Formula	Symmetry	System	Functional	Remark	Result
MoSi2	I4/mmm	C11b structure, in shear on (013) along [100], other stresses relaxed	DFT (r2SCAN)	-	strain normal to the plane (at 20% shear strain) 3.5 %; strain normal to the plane (at 21% shear strain) 3.9 %; strain normal to the plane (at 21.9% shear strain) 4.2 %; strain normal to the plane (at 22.8% shear strain) 4.5 %; strain normal to the plane (at 24.5% shear strain) 5.3 %
NiAl	Pm-3m	in biaxial tension in (100), equal strains in the plane, free along its normal	DFT (r2SCAN)	-	strain normal to the plane (at 0.8% biaxial strain) -1.0 %; strain normal to the plane (at 2% biaxial strain) -2.3 %; strain normal to the plane (at 4% biaxial strain) -4.2 %; strain normal to the plane (at 6% biaxial strain) -5.8 %
Ge	Fd-3m	(100) equi-biaxial tensile straining with free Poisson relaxation perpendicular to the plane	DFT (r2SCAN)	-	strain normal to the plane (at 12% biaxial strain) -9.8 %; strain normal to the plane (at 14% biaxial strain) -12.3 %; strain normal to the plane (at 16% biaxial strain) -15.5 %; strain normal to the plane (at 17.3% biaxial strain) -17.7 %; strain normal to the plane (at 18% biaxial strain) -18.9 %; strain normal to the plane (at 19% biaxial strain) -21.6 %
AlN	P63mc	wurtzite structure, in shear on (10-11) along [-12-10], other stresses relaxed	DFT (r2SCAN)	-	strain normal to the plane (at 1.4% shear strain) 0.0 %; strain normal to the plane (at 3.5% shear strain) 0.0 %; strain normal to the plane (at 7% shear strain) 0.2 %; strain normal to the plane (at 10.5% shear strain) 0.3 %; strain normal to the plane (at 14% shear strain) 0.5 %; strain normal to the plane (at 17.5% shear strain) 0.7 %
ZrN	Fm-3m	shear plane (111), shear direction [11-2], remaining stresses zero	DFT (r2SCAN)	past the first instability in r2SCAN	strain normal to the plane (at 49% shear strain) 18.1 %; strain normal to the plane (at 52.5% shear strain) 20.6 %
LiNbO3	R3c	LiNbO3-type phase, under pure shear stress on (01-12) along [01-1-1]	DFT (r2SCAN)	-	strain normal to the plane (at 1.4% shear strain) 0.0 %; strain normal to the plane (at 3.5% shear strain) 0.0 %; strain normal to the plane (at 7% shear strain) 0.1 %; strain normal to the plane (at 10.5% shear strain) 0.6 %; strain normal to the plane (at 12.2% shear strain) 1.0 %; strain normal to the plane (at 14% shear strain) 1.4 %
Au	Fm-3m	shear plane (001), shear direction [100], remaining stresses zero	DFT (r2SCAN)	-	strain normal to the plane (at 7% shear strain) 1.9 %; strain normal to the plane (at 10.5% shear strain) 3.5 %
Si	Fd-3m	ordered alloy with Se on 1 of 16 Si sites, neutral Si15Se cell of symmetry F-43m, in shear on (111) along [11-2], other stresses relaxed	DFT (r2SCAN)	-	strain normal to the plane (at 21% shear strain) 0.9 %; strain normal to the plane (at 24.5% shear strain) 0.8 %; strain normal to the plane (at 28% shear strain) 0.6 %; strain normal to the plane (at 31.5% shear strain) 0.3 %; strain normal to the plane (at 35% shear strain) -0.1 %; strain normal to the plane (at 36.8% shear strain) -0.1 %